At the DFT-HSE06 level, an O vacancy with added 2 F near the interface of Al-doped HfO2/SiO2 on Si(001) (0.5 Å into the amorphous SiO2 from interface 2, the first interface of SiO2 with HfO2) (remark: one site in one model; not checked against measurements) shows a total detachment energy of 2 F to free atoms at unchanged charge state 0 of 10.01 eV, an energy to remove 2 F atoms to the free-atom limit, Fermi level at the top of the Si valence band of 10.01 eV, a binding energy relative to 2 free F atoms (positive if bound), Fermi level at mid-gap of Si of 10.01 eV and an Eb relative to 2 isolated F atoms (Eb > 0 if bound), EF at the conduction band minimum of Si of 10.01 eV.
According to DFT-r2SCAN, an O vacancy decorated with 2 F atoms in the interfacial region of HfO₂ on GaN(0001) (interface 1, GaN (0001) (Ga face)/amorphous HfO₂, d = 0.8 Å into the HfO₂) (remark: one site in one model; includes a wider rearrangement of the stack; not checked against measurements) has a total detachment energy of 2 F to free atoms at unchanged charge state 0 of 11.12 eV and an energy gained on binding 2 isolated fluorine atoms, Fermi level at the CBM of GaN of 11.12 eV.
According to DFT-r2SCAN, an O vacancy with added 2 F near the interface of SiO2 on Si0.75Ge0.25(001) strained to Si (1.8 angstroms inside the SiO₂ (amorphous) from interface 1) (remark: one site in one model; its depth differs with its charge; not checked against measurements) has a total detachment energy of 2 F to free atoms at unchanged charge state 0 of 10.83 eV, an energy to remove 2 F atoms to the free-atom limit, Fermi level at the top of the Si₀.₇₅Ge₀.₂₅ valence band of 10.83 eV, an energy to remove 2 F atoms to the free-atom limit, Fermi level at the Si₀.₇₅Ge₀.₂₅ midgap of 10.83 eV and an energy gained on binding 2 isolated fluorine atoms, Fermi level at the CBM of Si₀.₇₅Ge₀.₂₅ of 10.83 eV.
According to HISS, a missing oxygen atom with 2 added fluorine atoms near the interface of SiO₂ with the polar faces of GaN (interface 2, GaN (0001̄) (N face)/amorphous SiO₂, d = 1.4 Å into the SiO₂) (remark: one site in one model; not checked against measurements) has a total detachment energy of 2 F to free atoms at unchanged charge state 0 of 9.80 eV and an energy gained on binding 2 isolated fluorine atoms, Fermi level at the CBM of GaN of 9.80 eV.
At the HISS level, an O vacancy decorated with 2 F atoms in the interfacial region of amorphous HfO₂ on monolayer MoS₂ (1.1 angstroms inside the HfO₂ (amorphous) from interface 1) (remark: one site in one model; the defect moves or rebonds away from this site; a lower structure may be missing; not checked against measurements) shows a binding energy (positive if bound) relative to 2 free F atoms (Fermi level at the VBM of monolayer MoS2) of 5.31 eV, a binding energy (positive if bound) relative to 2 free F atoms (Fermi level at mid-gap of monolayer MoS2) of 7.45 eV and a binding energy (positive if bound) relative to 2 free F atoms (Fermi level at the CBM of monolayer MoS2) of 9.60 eV.